Calculated properties

At the G0W0@ωB97X-D3(BJ)//ωB97X-D3(BJ) level, gaseous Mo(PhEt)(CO)3 (name: tricarbonyl(ethylbenzene)molybdenum) (remark: not checked against measurements) shows a binding energy of occupied level 25 (counted from the highest, with levels of like energy grouped) of 25.5 eV, a binding energy of occupied level 26 (counted from the highest, with levels of like energy grouped) of 27.4 eV and a binding energy of occupied level 27 (counted from the highest, with levels of like energy grouped) of 33.3 eV. According to G0W0@ωB97X-D3(BJ)//ωB97X-D3(BJ), gaseous ZrCl3(OPh) (name: trichloro(phenoxo)zirconium) (remark: not checked against measurements) has a binding energy of occupied level 25 (counted from the highest, with levels of like energy grouped) of 31.5 eV and a binding energy of occupied level 26 (counted from the highest, with levels of like energy grouped) of 38.8 eV. According to G0W0@ωB97X-D3(BJ)//ωB97X-D3(BJ), gaseous CoCp(CO)(py) (name: carbonyl(cyclopentadienyl)(pyridine)cobalt) (remark: not checked against measurements; a ground state's spin is unsure) has a binding energy of occupied level 25 (counted from the highest, with levels of like energy grouped) of 14.6 eV, a binding energy of occupied level 26 (counted from the highest, with levels of like energy grouped) of 14.8 eV, a binding energy of occupied level 27 (counted from the highest, with levels of like energy grouped) of 14.9 eV, a binding energy of occupied level 28 (counted from the highest, with levels of like energy grouped) of 15.0 eV, a binding energy of occupied level 29 (counted from the highest, with levels of like energy grouped) of 15.0 eV and a binding energy of occupied level 30 (counted from the highest, with levels of like energy grouped) of 15.5 eV. According to G0W0@ωB97X-D3(BJ)//ωB97X-D3(BJ), gaseous Co(CO)2(NO)(CNMe) (name: dicarbonyl(methyl isocyanide)(nitrosyl)cobalt) (remark: not checked against measurements; spin-contaminated) has a binding energy of occupied level 25 (counted from the highest, with levels of like energy grouped) of 30.4 eV, a binding energy of occupied level 26 (counted from the highest, with levels of like energy grouped) of 34.6 eV and a binding energy of occupied level 27 (counted from the highest, with levels of like energy grouped) of 35.3 eV. According to G0W0@ωB97X-D3(BJ)//ωB97X-D3(BJ), gaseous NiCl2(NCMe) (name: (acetonitrile)dichloronickel) (remark: not checked against measurements) has a binding energy of occupied level 25 (counted from the highest, with levels of like energy grouped) of 17.2 eV, a binding energy of occupied level 26 (counted from the highest, with levels of like energy grouped) of 17.5 eV, a binding energy of occupied level 27 (counted from the highest, with levels of like energy grouped) of 19.0 eV, a binding energy of occupied level 28 (counted from the highest, with levels of like energy grouped) of 19.0 eV, a binding energy of occupied level 29 (counted from the highest, with levels of like energy grouped) of 23.5 eV and a binding energy of occupied level 30 (counted from the highest, with levels of like energy grouped) of 23.8 eV. At the G0W0@ωB97X-D3(BJ)//ωB97X-D3(BJ) level, gaseous NiH(dmap) (name: (1-dimethylamino-2-propoxo)hydridonickel) (remark: not checked against measurements) shows a binding energy of occupied level 25 (counted from the highest, with levels of like energy grouped) of 14.4 eV, a binding energy of occupied level 26 (counted from the highest, with levels of like energy grouped) of 14.4 eV, a binding energy of occupied level 27 (counted from the highest, with levels of like energy grouped) of 14.8 eV, a binding energy of occupied level 28 (counted from the highest, with levels of like energy grouped) of 14.8 eV, a binding energy of occupied level 29 (counted from the highest, with levels of like energy grouped) of 14.9 eV and a binding energy of occupied level 30 (counted from the highest, with levels of like energy grouped) of 15.7 eV. At the G0W0@ωB97X-D3(BJ)//ωB97X-D3(BJ) level, gaseous W(vtms)(CO)4 (name: tetracarbonyl(vinyltrimethylsilane)tungsten) (remark: not checked against measurements) shows a binding energy of occupied level 25 (counted from the highest, with levels of like energy grouped) of 22.5 eV, a binding energy of occupied level 26 (counted from the highest, with levels of like energy grouped) of 23.3 eV, a binding energy of occupied level 27 (counted from the highest, with levels of like energy grouped) of 24.3 eV, a binding energy of occupied level 28 (counted from the highest, with levels of like energy grouped) of 33.6 eV and a binding energy of occupied level 29 (counted from the highest, with levels of like energy grouped) of 34.2 eV. At the G0W0@ωB97X-D3(BJ)//ωB97X-D3(BJ) level, gaseous BCl2(dmp) (name: dichloro(3-dimethylaminopropyl)borane) (remark: not checked against measurements) shows a binding energy of occupied level 25 (counted from the highest, with levels of like energy grouped) of 30.4 eV.